* Li2InCl5 [I4/m]: LDA (remark: doubtful) hole mass (harmonic mean over directions) 3.266 m_e
* Sn$_2$ZrTiO$_6$ [Pmm2, no. 25]: PBE (remark: doubtful) hole mass (harmonic mean over directions) 0.540 m_e
* BiMnS$_3$ [C2/m, no. 12], (010)-plane biaxial strain: +2.25%: LDA (remark: doubtful) hole mass (harmonic mean over directions) 0.804 m_e
* Ge2SiN4 [Cc], -1.5% biaxial strain in the (001) plane: PBE+D3 (remark: doubtful) hole mass (harmonic mean over directions) 1.378 m_e
* PbCdF4 [P4/mmm], +3% uniaxial strain along [110], other dimensions held: GLLB-SC (remark: doubtful) hole mass (harmonic mean over directions) 2.957 m_e
* Pb$_3$ZrTi$_2$O$_9$ [Pm, no. 6]: SCAN (remark: doubtful) hole mass (harmonic mean over directions) 0.533 m_e
* Cs2HgS [Fm-3m]: vdW-DF-C09 hole mass (harmonic mean over directions) 1.039 m_e, shear modulus (Hill average) 9.83 GPa, Young's modulus (Hill average) 26.14 GPa, elastic constant C11 30.21 GPa, elastic constant C12 23.35 GPa
* SrBi$_2$O$_4$, 2D sheet, under an in-plane biaxial strain of +1.5%: PBE hole mass (harmonic mean over directions) 2.977 m_e, energy relative to the unstrained cell 1.569 meV/atom, mean in-plane stress, positive in tension 1.065 N/m
* w-boron nitride [P6$_3$mc, no. 186], (11-20) biaxial strain, ε$_∥$ = +1.6%, ε$_⊥$ = 0: GFN1-xTB (tight binding) hole mass (harmonic mean over directions) 0.987 m_e, energy relative to the unstrained cell 9.526 meV/atom, mean in-plane stress, positive in tension 15.63 GPa
* PbGe$_3$S$_4$ [Pm, no. 6]: optB88-vdW hole mass (harmonic mean over directions) 0.855 m_e
* NaInClI [P4/mmm, no. 123]: revPBE hole mass (harmonic mean over directions) 0.253 m_e
* GaAlAs2 [P3m1]: revPBE+SOC hole mass (harmonic mean over directions) 0.172 m_e